First-principles data

crystal; space group; case; theory; surface energy [J/m^2]
La3O11Pd3(111) slab; Pn-3; -; r2SCAN meta-GGA; 1.37
Ti4TaO2; P63/mmc; (0001) surface, another cut; r2SCAN meta-GGA; 2.24
CoFeSc(112) slab; Imma; -; r2SCAN meta-GGA; 2.25
O15Ti8(011) slab; P-1; -; r2SCAN meta-GGA; 1.18
Fe8Ga; I4/mmm; (110) surface; r2SCAN meta-GGA; 2.16
BiLa2Ni(100) slab; Pnma; ISPIN = 1; GGA-PBEsol; 0.86
CaLaMgO6Ta(11-3) slab; Pc; -; r2SCAN meta-GGA; 1.41
NbPt; Pmma; (111) surface; r2SCAN meta-GGA; 2.25